* amorphous ternary oxide containing indium and gallium in a mole ratio of 2 to 1, O atom (bonded to 4 In; 2.80 Å from the defect) at interstitial H (charge -1; as a hydroxyl; nearest metals Ga at 2.5 Å, In at 2.6 Å, In at 2.7 Å, Ga at 2.8 Å and In at 3.5 Å): LAK on r²SCAN geometries (remark: such values missed their lab check; a learned potential made the glass; it may ionize in a larger cell; metals trap two of the electrons, and in HSE06 such forms are almost never as stable as charge +1) ¹⁷O QCC (C_Q) 3.16 MHz
* LaAlO3 (amorphous), reaction Al-O + H2S → Al-SH + H-O of one molecule with one Al-O bond, at one 1.72 Å bond picked as typical, with the attacked Al bonded to 4 O, and the leaving O to 1 Al and 2 La at angles of 127° and 127° to the bond: PBE0-D3(BJ) on r²SCAN+rVV10 geometries (remark: a learned potential made the glass; the molecule falls apart with no barrier; the attacked bond doesn't fully break) calculated HOMO–LUMO gap of the product cell at Γ 5.92 eV
* amorphous HfO2 film surface carrying 6.7 fluorine atoms per nm², etch step *HfF4 + HF(g) → *HfF4-F + H (on 1 O), where F is shared with Hf (HF splitting its H-F bond), at a site where one Hf atom starts bonded to O at 1.96, O at 2.03, O at 2.03, F at 2.16, F at 2.18, F at 2.25, F at 2.43 Å, 1.19 nm² cell: r²SCAN+rVV10 (remark: not checked against measurements; one patch of a glass that a learned potential made; one site of one small amorphous model; the surface is metastable, as it has a lower form) adsorption energy of the unreacted molecule (negative = exothermic) -1.16 eV
* amorphous ternary oxide containing gallium and zinc in a mole ratio of 1 to 1, O atom (bonded to 2 Ga and 1 Zn; 2.92 Å from the defect) at an O vacancy with one H 2.5 Å away (charge -1; as H on metal; the missing O was bonded to 1 Ga and 2 Zn; the metals nearest to the vacant site are Ga at 1.6 Å, Zn at 1.7 Å, Zn at 2.2 Å, Ga at 2.9 Å and Ga at 3.3 Å): DFT-r2SCAN (remark: such values missed their lab check; a learned potential made the glass; metals trap two of the electrons; the sign means little, as η is near 1) ¹⁷O QCC (C_Q) 4.30 MHz, asymmetry parameter η of the electric field gradient tensor 0.90